Task: estimate the DFT (r2SCAN) result for ScNbRu2 (space group P4/mmm).
Answer: ΔEf -0.59 eV/atom

Task: estimate the DFT (r2SCAN) result for EuZrSe3 (space group Pnma, No. 62).
Answer: N_5d(EF) of Eu in states/(eV·Eu atom) 0.019, N_4f(EF) of Eu in states/(eV·Eu atom) 2.01, N_4d(EF) of Zr in states/(eV·Zr atom) 0.055 and N_4p(EF) of Se in states/(eV·Se atom) 0.017

Task: estimate the DFT (r2SCAN) result for SrYAuSi3 (space group Fmmm, No. 69).
Answer: average interband ε₂ between 800 and 2500 nm 12

Q: What does r2SCAN+rVV10 give for La4SbAs2 (space group Cmcm, No. 63)?
A: The C11 is 103 GPa, the C12 is 46.7 GPa, the C13 is 33.0 GPa, the C22 is 81.1 GPa, the C23 is 48.9 GPa and the C33 is 76.2 GPa.

Q: What does hybrid DFT (HSE06) give for Cs4Tc6Se13 (space group C2/c)?
A: The calculated band gap is 1.58 eV.

Q: What does DFT (r2SCAN) give for Ti2Co3Ge2 (space group R3m)?
A: The bare conduction-electron plasma energy Ep is 1.69 eV, the lowest plasmon excitation energy is 17.54 eV, the percentage of solar radiation absorbed by an opaque slab is 50 %, the visible light transmittance of a 10 nm film is 16 %, the energy width ΔE of the hyperbolic window is 0.00 eV and the average interband ε₂ between 800 and 2500 nm is 12.

Q: What does DFT (r2SCAN) give for LaPdAgGe2 (space group I-4m2)?
A: The bare conduction-electron plasma energy Ep is 5.19 eV, the lowest of the three principal unscreened plasma energies is 4.60 eV, the lowest plasmon excitation energy is 13.54 eV, the percentage of solar radiation absorbed by an opaque slab is 46 %, the visible light transmittance of a 10 nm film is 34 % and the energy width ΔE of the hyperbolic window is 0.00 eV.

Task: estimate the DFT (r2SCAN) result for K2TeF7 (space group C2/c).
Answer: atomic volume 16.5 Å³/atom

Q: What does DFT (r2SCAN) give for CaMgSe2 (space group R3m)?
A: The atomic volume is 23.4 Å³/atom.

Task: estimate the DFT (r2SCAN) result for Ti6RuZn5 (space group Cmmm, No. 65).
Answer: mean atoms-in-molecules (AIM) charge on Ti 1.19 e, mean atoms-in-molecules (AIM) charge on Ru -2.02 e and mean atoms-in-molecules (AIM) charge on Zn -1.02 e

Task: estimate the r2SCAN+U result for SrNiTeO6 (space group P312).
Answer: shear modulus 54.7 GPa, E 141 GPa, Poisson coefficient 0.29, density ρ 5.17 g/cm^3, bulk modulus under hydrostatic loading 105 GPa and AU 0.91

Q: What does DFT (r2SCAN) give for ZnCrO4 (zinc chromate(VI)) (space group Cmcm, No. 63)?
A: The B/G is 1.86, the longitudinal elastic wave velocity (vl) is 5.71 km s⁻¹, the vt is 3.19 km s⁻¹, the Debye velocity is 3.55 km s⁻¹, the T_Debye is 463 K and the κL,min is 1.3 W/m-K.